Q: What does rev-vdW-DF2//r2SCAN+rVV10 give for the reaction O-H* + HfCp2Me2 → O-Hf(C5H5)2Me* + CH4 (HfCp2Me2 = bis(cyclopentadienyl)dimethylhafnium) on OH-covered Cu2O(100) (5.6 bridging OH per nm²), a model for native Cu oxide (1.43 nm² cell) (remark: not checked against measurements)?
A: The energy change of reaction from isolated reactants to adsorbed products is -2.36 eV, the ΔEr for non-interacting reactants going to non-interacting products is -2.18 eV and the gaseous product desorption energy is 0.18 eV.

Task: estimate the RPBE//rev-vdW-DF2 result for MoOCl4* → MoOCl3* + Cl* on Mo(110) already carrying 23.2 × 10¹⁴ B adatoms/cm² (1.12 nm² cell) (remark: this method puts whole depositions too far uphill; an adsorbed state may be short-lived).
Answer: reaction energy at infinite separation of the adsorbed species -1.46 eV

Q: What does rev-vdW-DF2//r2SCAN+rVV10 give for the reaction O-H* + HfCp2Cl2 → O-Hf(C5H5)2Cl* + HCl (HfCp2Cl2 = dichlorobis(cyclopentadienyl)hafnium) at a full inhibitor layer of (dimethylamino)trimethylsilane (bound by SiMe3(NMe2) + H* → SiC3H9* + C2H7N; 2.5 per nm²), less one molecule per cell, on amorphous HfO2 with 6.7 OH per nm² (1.19 nm² cell) (remark: not checked against measurements; one patch of a glass that a learned potential made)?
A: The ΔEr for non-interacting reactants going to non-interacting products is 0.23 eV.

Q: What does RPBE//rev-vdW-DF2 give for the reaction Ta((CH3)3CN)* → Ta* + (CH3)3CN* on N-terminated ε-TaN(10-11) (remark: this method puts whole depositions too far uphill)?
A: The reaction energy at infinite separation of the adsorbed species is 0.34 eV.

Q: What does r2SCAN+rVV10 give for the etch step *Cu + *H → CuH(g) (the Cu is an adatom, and takes H from the terrace) on H-covered Cu(100) (1.0 H atoms per nm² on the terrace) (1.01 nm² cell) (remark: not checked against measurements)?
A: The energy change of reaction through to fully separated products is 3.17 eV, the surface reaction energy before product desorption is 0.14 eV and the energy change on desorption of the gaseous product is 3.03 eV.

Task: estimate the r2SCAN+rVV10//rev-vdW-DF2 result for PtCl2(CO)2* + SiCl3* → PtCl(CO)2* + SiCl4* on the Si-terminated PtSi(011) surface (b < a < c) (remark: this method puts whole depositions too far uphill; a pose with a barely broken bond is lower; a bond is so stretched that an adsorbate may be little more than its pieces).
Answer: reaction energy at infinite separation of the adsorbed species 0.25 eV

Q: What does RPBE//rev-vdW-DF2 give for CHNC* → CH* + CN* on Ru(10-11) (remark: not checked against measurements)?
A: The reaction energy at infinite separation of the adsorbed species is -1.55 eV.

Q: What does optB88-vdW//rev-vdW-DF2 give for ligand dissociation AlH2(N(CH3)2)* → AlH2* + N(CH3)2* on the Al/Ni-terminated (110) facet of NiAl (remark: this method puts whole depositions too far uphill)?
A: The reaction energy at infinite separation of the adsorbed species is 0.87 eV.

Task: estimate the rev-vdW-DF2//r2SCAN+rVV10 result for the reaction CH3O3S* + H2O → MeSO3H + OH* at a full inhibitor layer of methanesulfonic acid (bound by MeSO3H → CH3SO3* + ½ H2; 6.1 per nm²) on bare W(110) surface (1.48 nm² cell) (remark: r2SCAN+rVV10 missed its lab check on layers' densities and losses).
Answer: energy change of reaction from isolated reactants to adsorbed products 0.46 eV, ΔEr for non-interacting reactants going to non-interacting products 0.45 eV and gaseous product desorption energy -0.01 eV

Q: What does optB88-vdW//r2SCAN+rVV10 give for the reaction OH* + Hacac → acac* + H2O (Hacac = acetylacetone (enol)) on amorphous SiO2 film surface with an areal OH density of 4.1/nm² (1.45 nm² cell) (remark: not checked against measurements; one patch of a glass that a learned potential made; the slab has a lower form)?
A: The energy change of reaction from isolated reactants to adsorbed products is -0.13 eV, the ΔEr for non-interacting reactants going to non-interacting products is 0.32 eV and the gaseous product desorption energy is 0.45 eV.

Q: What does optB88-vdW//rev-vdW-DF2 give for the dissociation of adsorbed SiSiSi into adsorbed Si2 and Si on Rh(111) (remark: not checked against measurements; an adsorbate's atoms are at most weakly bonded to each other)?
A: The reaction energy at infinite separation of the adsorbed species is -0.14 eV.

Q: What does rev-vdW-DF2 give for the reaction ring-C6* → chain-C6* on Co/Si-terminated CoSi(100) (chain-C6: a chain of bare carbon atoms, ring-C6: a ring of bare carbon atoms) (remark: not checked against measurements; the surface itself rearranges)?
A: The reaction energy at infinite separation of the adsorbed species is -1.02 eV.